Q: What does r²SCAN on HSE06 geometries give for W at the Hf position in monoclinic HfO₂ (P2₁/c) (charge 0, spin 1, about C1 symmetry)?
A: The net spin on all the Hf atoms is 0.08 electrons, the net spin on all the O atoms is 0.45 electrons and the net spin on all the W atoms is 1.47 electrons.